DFT results

Formula	Symmetry	Method	Result
KAg2Br3	Pmmn	r2SCAN+rVV10	electron effective mass along the b axis 0.30 m₀; conduction-band effective mass along c 0.32 m₀; electron effective mass along [100] 0.35 m₀
LiCa2Zn2P3	P6_3/mmc	r2SCAN	ab-plane effective electron mass 0.17 m₀; conduction-band effective mass along c 3.2 m₀
Ag2Ni3F8	C2/m	r2SCAN+U	effective mass of electrons at an angle of 4° to the crystallographic a axis 0.51 m₀; conduction-band effective mass normal to that direction 0.55 m₀
NaFe3V3O12	P1	r2SCAN+U	electron effective mass along [100] 5.8 m₀
CsTl2GaF6	R-3m	r2SCAN	ab-plane effective electron mass 0.61 m₀; conduction-band effective mass along c 0.66 m₀
MgMn2(PO4)2	P-1	r2SCAN+U	electron effective mass me* (14° off the b-axis) 0.48 m₀; electron m* at 15° relative to [101] 0.53 m₀; electron m* at 22° relative to [1−1−1] 0.54 m₀
RbCdScSe3	P21/m	r2SCAN+rVV10	electron effective mass along the b axis 0.42 m₀; effective mass of electrons at an angle of 3° to the crystallographic a axis 1.5 m₀; electron effective mass at 3° from the normal to the ab plane 16 m₀
Ba2CmMoO6	P-1	r2SCAN+U	electron m* at 3° relative to [110] 0.62 m₀; electron effective mass at 16° from the normal to the ab plane 1.6 m₀; electron m* at 17° relative to [1−10] 1.9 m₀
C14H12O5S	P-1	r2SCAN+rVV10	electron effective mass along [100] 7.4 m₀
Rb2IF5	P-1	r2SCAN	electron m* at 11° relative to [110] 4.1 m₀; electron m* at 4° relative to [101] 5.6 m₀; electron m* at 7° relative to [1−1−1] 8.7 m₀
(C4H4N2)(C2I2F4)	P-1	r2SCAN+rVV10	conduction-band effective mass 19° off the bc-plane normal 5.6 m₀; electron m* at 13° relative to [01−1] 17 m₀; electron m* at 15° relative to [011] 27 m₀
CeHTe	P6_3/mmc	r2SCAN	ab-plane effective electron mass 14 m₀; conduction-band effective mass along c 2.9 m₀
MnSeO3	Pnma	r2SCAN+U	electron effective mass along the b axis 0.85 m₀; electron effective mass along [100] 1.7 m₀; conduction-band effective mass along c 2.1 m₀
ThSe2Cl2	C2/m	r2SCAN+rVV10	conduction-band effective mass along the [10−1] axis 0.17 m₀; electron m* at 2° relative to [101] 2.5 m₀; electron effective mass along the b axis 25 m₀
Ba2PuO2(PO4)2	C2/m	r2SCAN	electron effective mass along the b axis 2.7 m₀
K2ReBrCl6	P1	r2SCAN+rVV10	effective mass of electrons at an angle of 3° to the crystallographic a axis 1.3 m₀; electron effective mass at 13° from the normal to the ab plane 4.7 m₀
Na2CdTiF8	Cmmm	r2SCAN	conduction-band effective mass along c 13 m₀
CsNaZnH4	P2_1/m	r2SCAN	conduction-band effective mass 17° off the bc-plane normal 0.39 m₀; electron effective mass along the b axis 1.3 m₀; me* at 17° from c 1.4 m₀
Cs3Rb2TlCl6	C2/m	r2SCAN+rVV10	electron effective mass along the b axis 0.47 m₀; conduction-band effective mass along c 0.58 m₀
FrAsS3	Immm	r2SCAN+rVV10	electron effective mass along [100] 0.89 m₀; electron effective mass along the b axis 1.3 m₀; conduction-band effective mass along c 2.5 m₀
Si6O7Cl10	P21/m	r2SCAN+rVV10	conduction-band effective mass 10° off the bc-plane normal 0.47 m₀; electron effective mass along the b axis 0.54 m₀; me* at 10° from c 0.63 m₀
AcCdPO	P4/nmm	r2SCAN	ab-plane effective electron mass 0.24 m₀; conduction-band effective mass along c 0.98 m₀
C10H8N14O10	P-1	r2SCAN+rVV10	electron effective mass me* (13° off the b-axis) 6.3 m₀; effective mass of electrons at an angle of 15° to the crystallographic a axis 18 m₀
RbTlPu2Cl8	P2/m	r2SCAN+rVV10	electron effective mass along the b axis 30 m₀
ScNbO4	I4_1/a	r2SCAN	ab-plane effective electron mass 1.7 m₀; conduction-band effective mass along c 46 m₀
Lu2CI2	R-3m	r2SCAN+rVV10	ab-plane effective electron mass 0.33 m₀; conduction-band effective mass along c 5.0 m₀
Ba5RhBr5	C2/m	r2SCAN+rVV10	electron m* at 2° relative to [101] 1.8 m₀; me* at 21° from c 4.8 m₀; electron effective mass along the b axis 5.1 m₀
MgVF6	P-1	r2SCAN+U	electron effective mass m* along a direction tilted 21° from the reciprocal axis b* 15 m₀; electron m* at 3° relative to [10−1] 22 m₀; electron m* at 2° relative to [111] 36 m₀
FeBPO4(OH)2	P3_221	r2SCAN+U	ab-plane effective electron mass 37 m₀; conduction-band effective mass along c 21 m₀
BaSr3Ti4O12	P4/mmm	r2SCAN	ab-plane effective electron mass 0.68 m₀; conduction-band effective mass along c 0.78 m₀
C12H10Cl2N2O6	P-1	r2SCAN+rVV10	conduction-band effective mass 4° off the bc-plane normal 0.92 m₀; conduction-band effective mass along c 13 m₀
K2CoCl4F2	C2/m	r2SCAN+U	electron effective mass along the b axis 2.3 m₀; conduction-band effective mass along c 2.5 m₀